When the (100) surface of V10Mo [C2/m] (15.9 Å film) is calculated with HSE06, the E_vac − EF is 3.58 eV.